[r2SCAN+rVV10] Pb₃CdSSe₃ [#8], (010) surface plane, 8.4 Å slab: ionization energy = 4.98 eV